crystal, symmetry, case, method, result
Ti6NiAs2, "P-62m, #189", -, DFT-LDA, density of states within about 0.2 eV of the Fermi level 0.804 states/eV per atom
Pt3B, P6322, -, HSE06 hybrid DFT, density of states within about 0.2 eV of the Fermi level 0.275 states/eV per atom
AgCuAl, "Fmmm, #69", -, HSEsol, density of states within about 0.2 eV of the Fermi level 0.257 states/eV per atom
VCu2, Immm, on the lattice of VNi2, vdW-DF-cx, density of states within about 0.2 eV of the Fermi level 0.806 states/eV per atom; mean Fermi velocity 2.644 10⁵ m/s